Calculated properties

According to DFT (r2SCAN), SrMg$_2$Sn$_2$ (space group I4/mmm) has a highest vibration at Γ, without the longitudinal shift of 247 cm⁻¹, a lowest optical vibration of 48 cm⁻¹ and a frequency of Sr in step with its own copies of 77 cm⁻¹. At the r2SCAN+rVV10 level, Na$_3$YF$_6$ (space group Fm-3m) shows a volume of 16 Å³/atom. According to DFT (r2SCAN), TlCrF$_4$ (space group P4/mmm) has a calculated band gap of 2.6 eV. According to r2SCAN+rVV10, LiLuTe$_2$ (space group P-3m1) has a density of 6.68 g/cm³, an energy above competing phases of -47 meV/atom and a cohesive energy of 4.26 eV/atom.